[HSE06 on r2SCAN geometries] GaAs (space group F-43m) doped with 8.1×10²⁰ cm⁻³ O occupying 3.7% of the As sublattice, periodic charge-neutral doping, pristine r2SCAN lattice constants, SOC not included (remark: not checked against measurements; its carriers are neither clearly free nor bound): valence-band shift ΔEv relative to the undoped crystal, aligned at the host cores = -0.074 eV, unfolded weight at the valence band edge Ev = 92 %, oxygen character of the valence band edge = 0.9 %
[LAK on r2SCAN geometries] diamond-structure Ge (Fd-3m) in which Ga replaces 0.463% of the atoms (N_Ga = 2.0×10²⁰ cm⁻³), periodically repeated neutral dopants, lattice constants fixed at the undoped r2SCAN values, no SOC, L-point conduction band edge (remark: not checked against measurements): valence-band shift ΔEv relative to the undoped crystal, aligned at the host cores = 0.034 eV, unfolded weight at the valence band edge Ev = 99 %, gallium character of the valence band edge = 0.9 %, shift of the conduction band minimum on doping, referenced to the host atomic cores = 0.019 eV, Bloch spectral weight of the CB edge = 99 %, Ga-projected weight of the conduction-band edge = 0.3 %
[HSE06 on r2SCAN geometries] InGaZnO4 (R3m) with Si on 25% of the In sites (3.1×10²¹ cm⁻³), crystal with Ga and Zn in separate layers, periodic array of neutral dopants, at the undoped r2SCAN lattice, no spin-orbit coupling (remark: not checked against measurements): valence-band shift ΔEv relative to the undoped crystal, aligned at the host cores = 0.117 eV, unfolded weight at the valence band edge Ev = 92 %, silicon character of the valence band edge = 0.0 %, shift of the conduction band minimum on doping, referenced to the host atomic cores = -0.458 eV, Bloch spectral weight of the CB edge = 94 %, Si-projected weight of the conduction-band edge = 3.9 %
[TASK on r2SCAN geometries] germanium (space group Fd-3m) with a substitutional boron concentration of 1.4×10²¹ atoms/cm³ (3.12 at.%), periodically repeated neutral dopants, lattice constants fixed at the undoped r2SCAN values, no SOC, L-point conduction band edge (remark: not checked against measurements): valence-band shift ΔEv relative to the undoped crystal, aligned at the host cores = 0.108 eV, unfolded weight at the valence band edge Ev = 98 %, boron character of the valence band edge = 2.6 %, shift of the conduction band minimum on doping, referenced to the host atomic cores = 0.029 eV, Bloch spectral weight of the CB edge = 96 %, B-projected weight of the conduction-band edge = 2.2 %
[LAK on r2SCAN geometries] heavily nitrogen-doped Si3Ge (P-4m2) with 4.17% silicon-site substitution (1.5×10²¹ cm⁻³), ordered alloy, periodic array of neutral dopants, site beside 4 Si, at the undoped r2SCAN lattice, site symmetry m, no spin-orbit coupling (remark: not checked against measurements; another form is close in energy, and other methods may prefer it): valence-band shift ΔEv relative to the undoped crystal, aligned at the host cores = -0.046 eV, unfolded weight at the valence band edge Ev = 82 %, nitrogen character of the valence band edge = 3.2 %, VBM spin splitting (minority − majority) = -0.041 eV, shift of the conduction band minimum on doping, referenced to the host atomic cores = 0.015 eV, Bloch spectral weight of the CB edge = 93 %
[LAK on r2SCAN+rVV10 geometries] hexagonal 2H-MoS2 (P63/mmc) with S sites 1% occupied by P (3.7×10²⁰ dopants/cm³), layered bulk, neutral dopants in a periodic supercell, undoped r2SCAN+rVV10 lattice parameters, without SOC (remark: not checked against measurements): valence-band shift ΔEv relative to the undoped crystal, aligned at the host cores = 0.051 eV, unfolded weight at the valence band edge Ev = 96 %, phosphorus character of the valence band edge = 1.9 %, shift of the conduction band minimum on doping, referenced to the host atomic cores = 0.013 eV, Bloch spectral weight of the CB edge = 99 %, P-projected weight of the conduction-band edge = 0.1 %
[HSE06 on r2SCAN geometries] Nb-doped InGaZnO4 (R3m, 11.1% of Zn sites substituted, 1.4×10²¹ cm⁻³), crystalline, Ga and Zn in distinct layers, ordered neutral dopants, lattice constants fixed at pristine r2SCAN values, SOC neglected (remark: not checked against measurements; its carriers are neither clearly free nor bound): valence-band shift ΔEv relative to the undoped crystal, aligned at the host cores = -0.176 eV, unfolded weight at the valence band edge Ev = 66 %, niobium character of the valence band edge = 0.3 %, VBM spin splitting (minority − majority) = 0.006 eV, shift of the conduction band minimum on doping, referenced to the host atomic cores = -0.138 eV, Bloch spectral weight of the CB edge = 98 %
[TASK on r2SCAN geometries] GaAs (F-43m) with Te on 6.25% of the As sites (1.4×10²¹ cm⁻³), periodic array of neutral dopants, at the undoped r2SCAN lattice, no spin-orbit coupling (remark: not checked against measurements): valence-band shift ΔEv relative to the undoped crystal, aligned at the host cores = -0.096 eV, unfolded weight at the valence band edge Ev = 99 %, tellurium character of the valence band edge = 5.7 %, shift of the conduction band minimum on doping, referenced to the host atomic cores = -0.044 eV, Bloch spectral weight of the CB edge = 95 %, Te-projected weight of the conduction-band edge = 1.5 %
[TASK on r2SCAN geometries] InAs (space group F-43m) doped with 2.8×10²⁰ cm⁻³ Bi occupying 1.56% of the As sublattice, neutral dopants in a periodic supercell, lattice constants fixed at the undoped r2SCAN+rVV10 values, without SOC (remark: not checked against measurements): valence-band shift ΔEv relative to the undoped crystal, aligned at the host cores = 0.044 eV, unfolded weight at the valence band edge Ev = 95 %, bismuth character of the valence band edge = 4.9 %, shift of the conduction band minimum on doping, referenced to the host atomic cores = 0.009 eV, Bloch spectral weight of the CB edge = 99 %, Bi-projected weight of the conduction-band edge = 0.6 %
[TASK on r2SCAN geometries] InP (space group F-43m) doped with 3.1×10²⁰ cm⁻³ Ge occupying 1.56% of the In sublattice, neutral dopants in a periodic supercell, lattice constants fixed at the undoped r2SCAN+rVV10 values, without SOC (remark: not checked against measurements; its carriers are neither clearly free nor bound): valence-band shift ΔEv relative to the undoped crystal, aligned at the host cores = -0.015 eV, unfolded weight at the valence band edge Ev = 99 %, germanium character of the valence band edge = 0.1 %, VBM spin splitting (minority − majority) = 0.006 eV
[LAK on r2SCAN+rVV10 geometries] hexagonal MoS2 (2H, P63/mmc) with 12.5% Nb occupancy of the Mo site (2.3×10²¹ Nb atoms/cm³), layered bulk, neutral dopants in a periodic supercell, undoped r2SCAN+rVV10 lattice parameters, without SOC (remark: not checked against measurements): valence-band shift ΔEv relative to the undoped crystal, aligned at the host cores = 0.241 eV, unfolded weight at the valence band edge Ev = 91 %, niobium character of the valence band edge = 9.5 %, shift of the conduction band minimum on doping, referenced to the host atomic cores = 0.101 eV, Bloch spectral weight of the CB edge = 91 %, Nb-projected weight of the conduction-band edge = 1.5 %
[r2SCAN meta-GGA] W-doped β-Ga2O3 (C2/m, 8.33% of Ga sites substituted, 3.2×10²¹ cm⁻³), ordered array of neutral impurities, 6 nearest-neighbor O, pure host's r2SCAN lattice, local symmetry Cs, spin-orbit coupling neglected (remark: not checked against measurements; dopant states pin the Fermi level, so the carrier count is an estimate): valence-band shift ΔEv relative to the undoped crystal, aligned at the host cores = -0.099 eV, unfolded weight at the valence band edge Ev = 96 %, tungsten character of the valence band edge = 0.2 %, VBM spin splitting (minority − majority) = 0.040 eV, shift of the conduction band minimum on doping, referenced to the host atomic cores = 0.209 eV, Bloch spectral weight of the CB edge = 72 %
[TASK on r2SCAN geometries] 3C-SiC (F-43m) with N on 0.926% of the C sites (4.5×10²⁰ cm⁻³), periodic array of neutral dopants, at the undoped r2SCAN lattice, no spin-orbit coupling (remark: not checked against measurements): valence-band shift ΔEv relative to the undoped crystal, aligned at the host cores = -0.019 eV, unfolded weight at the valence band edge Ev = 98 %, nitrogen character of the valence band edge = 0.2 %, shift of the conduction band minimum on doping, referenced to the host atomic cores = -0.036 eV, Bloch spectral weight of the CB edge = 99 %, N-projected weight of the conduction-band edge = 0.5 %
[HSE06 on r2SCAN geometries] Si3Ge:Sn (P-4m2, [Sn] = 7.5×10²⁰ cm⁻³, 6.25% of Ge sites), ordered alloy, periodically repeated neutral dopants, lattice constants fixed at the undoped r2SCAN values, no SOC (remark: not checked against measurements): valence-band shift ΔEv relative to the undoped crystal, aligned at the host cores = 0.025 eV, unfolded weight at the valence band edge Ev = 99 %, tin character of the valence band edge = 3.4 %, shift of the conduction band minimum on doping, referenced to the host atomic cores = -0.007 eV, Bloch spectral weight of the CB edge = 99 %, Sn-projected weight of the conduction-band edge = 3.5 %
[TASK on r2SCAN geometries] heavily Lu-doped In2O3 (Ia-3) with 3.12% substitution on the In sublattice (9.5×10²⁰ cm⁻³), periodically repeated neutral dopants, site with 6 O neighbors and point symmetry 2, r2SCAN lattice constants of the pristine host, no SOC (remark: not checked against measurements; another form is close in energy, and other methods may prefer it): valence-band shift ΔEv relative to the undoped crystal, aligned at the host cores = -0.012 eV, unfolded weight at the valence band edge Ev = 97 %, lutetium character of the valence band edge = 0.1 %, shift of the conduction band minimum on doping, referenced to the host atomic cores = 0.084 eV, Bloch spectral weight of the CB edge = 98 %, Lu-projected weight of the conduction-band edge = 0.8 %
[r2SCAN on r2SCAN+rVV10 geometries] 2H-WS2 (P63/mmc) with As on 1.56% of the S sites (5.7×10²⁰ cm⁻³), bulk layered crystal, periodic array of neutral dopants, at the undoped r2SCAN+rVV10 lattice, no spin-orbit coupling (remark: not checked against measurements): valence-band shift ΔEv relative to the undoped crystal, aligned at the host cores = 0.059 eV, unfolded weight at the valence band edge Ev = 98 %, arsenic character of the valence band edge = 1.5 %, shift of the conduction band minimum on doping, referenced to the host atomic cores = 0.017 eV, Bloch spectral weight of the CB edge = 98 %, As-projected weight of the conduction-band edge = 0.2 %
[LAK on r2SCAN geometries] SiGe (space group F-43m) doped with 3.7×10²⁰ cm⁻³ C occupying 1.56% of the Ge sublattice, ordered alloy, periodically repeated neutral dopants, lattice constants fixed at the undoped r2SCAN values, no SOC (remark: not checked against measurements): valence-band shift ΔEv relative to the undoped crystal, aligned at the host cores = -0.005 eV, unfolded weight at the valence band edge Ev = 98 %, carbon character of the valence band edge = 0.5 %, shift of the conduction band minimum on doping, referenced to the host atomic cores = -0.029 eV, Bloch spectral weight of the CB edge = 90 %, C-projected weight of the conduction-band edge = 1.5 %
[r2SCAN meta-GGA] 3C-SiC (F-43m) with Ga on 1.56% of the C sites (7.6×10²⁰ cm⁻³), periodic array of neutral dopants, at the undoped r2SCAN lattice, no spin-orbit coupling (remark: not checked against measurements): valence-band shift ΔEv relative to the undoped crystal, aligned at the host cores = -0.117 eV, unfolded weight at the valence band edge Ev = 83 %, gallium character of the valence band edge = 1.1 %, VBM spin splitting (minority − majority) = 0.011 eV, shift of the conduction band minimum on doping, referenced to the host atomic cores = 0.016 eV, Bloch spectral weight of the CB edge = 98 %
[LAK on r2SCAN geometries] P-substituted 4H-SiC (P63mc, 2.08% of Si atoms replaced, dopant density 1.0×10²¹ cm⁻³), neutral dopants periodically arranged on quasi-cubic sites (4 C neighbors, symmetry 3m), undoped lattice constants from r2SCAN, SOC omitted (remark: not checked against measurements; another form is close in energy, and other methods may prefer it): valence-band shift ΔEv relative to the undoped crystal, aligned at the host cores = -0.035 eV, unfolded weight at the valence band edge Ev = 99 %, phosphorus character of the valence band edge = 0.5 %, shift of the conduction band minimum on doping, referenced to the host atomic cores = -0.062 eV, Bloch spectral weight of the CB edge = 99 %, P-projected weight of the conduction-band edge = 3.8 %
[TASK on r2SCAN geometries] GaAs (space group F-43m) doped with 3.4×10²⁰ cm⁻³ S occupying 1.56% of the As sublattice, periodic charge-neutral doping, pristine r2SCAN lattice constants, SOC not included (remark: not checked against measurements): valence-band shift ΔEv relative to the undoped crystal, aligned at the host cores = -0.036 eV, unfolded weight at the valence band edge Ev = 98 %, sulfur character of the valence band edge = 0.5 %, shift of the conduction band minimum on doping, referenced to the host atomic cores = -0.112 eV, Bloch spectral weight of the CB edge = 85 %, S-projected weight of the conduction-band edge = 2.6 %
[r2SCAN meta-GGA] In2O3 (Ia-3) with Ga on 3.12% of the In sites (9.5×10²⁰ cm⁻³), periodic array of neutral dopants, site beside 6 O, at the undoped r2SCAN lattice, site symmetry -3, no spin-orbit coupling (remark: not checked against measurements; another form is close in energy, and other methods may prefer it): valence-band shift ΔEv relative to the undoped crystal, aligned at the host cores = 0.014 eV, unfolded weight at the valence band edge Ev = 98 %, gallium character of the valence band edge = 0.2 %, shift of the conduction band minimum on doping, referenced to the host atomic cores = -0.013 eV, Bloch spectral weight of the CB edge = 100 %, Ga-projected weight of the conduction-band edge = 1.6 %
[TASK on r2SCAN geometries] bulk ZnO (P63mc) in which gallium occupies 2.78% of the zinc positions (impurity density 1.2×10²¹ cm⁻³), periodic charge-neutral doping, pristine r2SCAN lattice constants, SOC not included (remark: not checked against measurements): valence-band shift ΔEv relative to the undoped crystal, aligned at the host cores = -0.027 eV, unfolded weight at the valence band edge Ev = 92 %, gallium character of the valence band edge = 0.1 %, shift of the conduction band minimum on doping, referenced to the host atomic cores = -0.134 eV, Bloch spectral weight of the CB edge = 99 %, Ga-projected weight of the conduction-band edge = 2.7 %
[LAK on r2SCAN geometries] GaN in the P63mc structure containing 6.1×10²⁰ silicon impurities per cubic centimeter on 1.39% of the gallium lattice positions, periodic charge-neutral doping, pristine r2SCAN lattice constants, SOC not included (remark: not checked against measurements): valence-band shift ΔEv relative to the undoped crystal, aligned at the host cores = -0.034 eV, unfolded weight at the valence band edge Ev = 98 %, silicon character of the valence band edge = 0.1 %, shift of the conduction band minimum on doping, referenced to the host atomic cores = -0.038 eV, Bloch spectral weight of the CB edge = 99 %, Si-projected weight of the conduction-band edge = 0.4 %
[LAK on r2SCAN geometries] Ge (Fd-3m) with In on 0.463% of the Ge sites (2.0×10²⁰ cm⁻³), periodic array of neutral dopants, at the undoped r2SCAN lattice, no spin-orbit coupling, conduction band edge taken at L (remark: not checked against measurements): valence-band shift ΔEv relative to the undoped crystal, aligned at the host cores = 0.051 eV, unfolded weight at the valence band edge Ev = 95 %, indium character of the valence band edge = 1.7 %, shift of the conduction band minimum on doping, referenced to the host atomic cores = 0.021 eV, Bloch spectral weight of the CB edge = 99 %, In-projected weight of the conduction-band edge = 0.2 %